Formula & Symmetry & System & Theory & Remark & Result \\
\hline
HfTaNbC3 & Imm2 & -1.5% uniaxial strain along [100], other dimensions held & PBEsol & - & minimum optical phonon frequency ω$_{min}$ at the Γ point (imaginary modes negative) 146.5 cm⁻¹ \\
SnNiAu & P4/nmm & in the unit cell of CuNiSn & r2SCAN & - & ρλ along the c-axis 8.430 10⁻¹⁶ Ω m² \\
PtPdTi$_6$ & Pm$\bar{3}$ & - & PBEsol & - & minimum optical phonon frequency ω$_{min}$ at the Γ point (imaginary modes negative) 125.5 cm⁻¹ \\
ZrSe2 & R-3m & -0.75% biaxial strain in the (0001) plane & optB88-vdW & - & strain-induced change in total energy 1.225 meV atom⁻¹; average in-plane stress (tensile positive) -0.952 GPa \\
PbSnCs$_2$Sb$_2$ & Pm & - & optB86b-vdW & - & cell volume per atom 41.6 Å3/atom \\
MoW$_5$ & Cmmm & - & WC & - & N(E) within ~0.4 eV of E$_F$ 0.523 states/eV per atom \\
WRh & Pmma & +1.2% biaxial strain in the (010) plane & PBEsol+DMFT & - & highest long-lived on-site d-electron moment in the paramagnetic (PM) phase 0.030 μ_B; highest instantaneous on-site magnetic moment of the d electrons 1.277 μ_B; quasiparticle mass enhancement factor m*/m$_b$ 1.043 \\
PoAlGaS$_4$ & I$\bar{4}$ & - & BLYP & doubtful: it includes the strain energy of another functional's geometry & formation enthalpy -0.67 eV atom⁻¹ \\
CsCuSe & Cmcm & - & AM05 & doubtful: it relaxed to a cell whose proportions differ from the given one's by over 8% & formation enthalpy -0.60 eV atom⁻¹ \\
Ga$_2$In$_2$N$_3$Sb & Pm & - & LDA & - & N(E) within ~0.4 eV of E$_F$ 0.137 states/eV per atom \\
VTi$_2$Si$_3$ & Amm2 & at 8 GPa & PBEsol & - & minimum optical phonon frequency ω$_{min}$ at the Γ point (imaginary modes negative) 162.3 cm⁻¹ \\
TiZr$_2$SiO$_8$ & C222 & - & PBEsol & doubtful: two programs disagree under PBEsol & minimum optical phonon frequency ω$_{min}$ at the Γ point (imaginary modes negative) -64.79 cm⁻¹ \\